crystal & case & theory & remark & result \\
\hline
gaseous In(Me-amd) & name: (N,N'-dimethylacetamidinato)indium & binary-encounter-Bethe (BEB) theory on Hartree-Fock orbitals with an ωB97M-V threshold & this method missed its lab check & peak total electron-impact ionization cross section 18.9 Å² \\
gaseous OsO3F2 & name: difluorotrioxoosmium & binary-encounter-Bethe (BEB) theory on G0W0 levels//ωB97X-D3(BJ) & not checked against measurements & peak total electron-impact ionization cross section 10.8 Å²; electron energy at the peak of the ionization cross section 107 eV \\
gaseous ZrCp(NH2)2 & name: diamido(cyclopentadienyl)zirconium & binary-encounter-Bethe (BEB) theory on G0W0 levels//ωB97X-D3(BJ) & not checked against measurements & peak total electron-impact ionization cross section 24.1 Å²; electron energy at the peak of the ionization cross section 70 eV \\
gaseous Mg(NEtMe)2 & name: bis(ethylmethylamido)magnesium & binary-encounter-Bethe (BEB) theory on Hartree-Fock orbitals with an ωB97M-V threshold & this method missed its lab check & peak total electron-impact ionization cross section 23.8 Å² \\
gaseous As(CF3)3 & name: tris(trifluoromethyl)arsine & binary-encounter-Bethe (BEB) theory on Hartree-Fock orbitals with an ωB97M-V threshold & this method missed its lab check & peak total electron-impact ionization cross section 14.6 Å² \\
gaseous PbOF2 & name: difluorooxolead & binary-encounter-Bethe (BEB) theory on Hartree-Fock orbitals with an ωB97M-V threshold & this method missed its lab check; too low, as an outer core shell is left out & peak total electron-impact ionization cross section 6.83 Å² \\
gaseous SnCl3(NEt2) & name: trichloro(diethylamido)tin & binary-encounter-Bethe (BEB) theory on G0W0 levels//ωB97X-D3(BJ) & this method missed its lab check & peak total electron-impact ionization cross section 27.4 Å² \\
gaseous GaHF2 & name: difluorohydridogallium & binary-encounter-Bethe (BEB) theory on Hartree-Fock orbitals with an ωB97M-V threshold & this method missed its lab check & peak total electron-impact ionization cross section 4.86 Å² \\
gaseous GaF3(NCMe) & name: (acetonitrile)trifluorogallium & binary-encounter-Bethe (BEB) theory on Hartree-Fock orbitals with an ωB97M-V threshold & this method missed its lab check; its ionization threshold is unsure & peak total electron-impact ionization cross section 10.9 Å² \\
gaseous SF2 & name: sulfur difluoride & binary-encounter-Bethe (BEB) theory on G0W0 levels//ωB97X-D3(BJ) & this method missed its lab check & peak total electron-impact ionization cross section 5.46 Å² \\
gaseous SnCl2(OMe) & name: dichloro(methoxo)tin & binary-encounter-Bethe (BEB) theory on Hartree-Fock orbitals with an ωB97M-V threshold & this method missed its lab check & peak total electron-impact ionization cross section 13.5 Å² \\
gaseous SnH(vinyl) & name: hydrido(vinyl)tin & binary-encounter-Bethe (BEB) theory on Hartree-Fock orbitals with an ωB97M-V threshold & this method missed its lab check & peak total electron-impact ionization cross section 9.96 Å² \\
gaseous SnHI3 & name: hydridotriiodotin & binary-encounter-Bethe (BEB) theory on Hartree-Fock orbitals with an ωB97M-V threshold & this method missed its lab check & peak total electron-impact ionization cross section 19.3 Å² \\
gaseous BMe2(NHMe) & name: dimethyl(methylamino)borane & binary-encounter-Bethe (BEB) theory on Hartree-Fock orbitals with an ωB97M-V threshold & this method missed its lab check & peak total electron-impact ionization cross section 12.9 Å² \\
gaseous SiI & name: iodosilylidyne radical & binary-encounter-Bethe (BEB) theory on G0W0 levels//ωB97X-D3(BJ) & this method missed its lab check & peak total electron-impact ionization cross section 10.0 Å² \\
gaseous Sn(NH2)2 & name: diamidotin & binary-encounter-Bethe (BEB) theory on G0W0 levels//ωB97X-D3(BJ) & this method missed its lab check & peak total electron-impact ionization cross section 10.4 Å² \\